* Zn2CdS3 (I-4m2, tetragonal), (100) surface plane, 7.9 Å thick: PBE+U (remark: doubtful: it includes the strain energy of another functional's geometry) specific surface energy 0.39 J m⁻²